DFT results

r2SCAN+rVV10 gives Cs3LiNp3Se8 (R-3m) a nearest-neighbour Np–Se distance of 2.81 Å, a nearest-neighbour Li–Se distance of 2.92 Å and a nearest-neighbour Cs–Se distance of 3.54 Å.
r²SCAN gives Sc4InS2 (Cmcm) an average Sc Bader charge of 1.36 e, an average In Bader charge of -1.94 e and an average S Bader charge of -1.75 e.